r²SCAN run on orthorhombic NbPd4Ti [Pmmm, #47] finished: elastic constant C11 = 229 GPa, elastic constant C12 = 202 GPa, elastic constant C13 = 120 GPa, elastic constant C22 = 253 GPa, elastic constant C23 = 174 GPa, elastic constant C33 = 301 GPa
r²SCAN run on Y4Sc3S8 [C2/m] finished: bare plasma frequency ω_pl = 4.18 eV, rms Fermi velocity ⟨v_F²⟩^(1/2) = 6.10 ×10⁵ m/s, electrical resistivity times electron MFP = 18.4 ×10⁻¹⁶ Ω m², lowest free-carrier plasma energy = 4.09 eV, maximum plasma frequency = 4.26 eV, best-axis ρλ = 17.8 ×10⁻¹⁶ Ω m²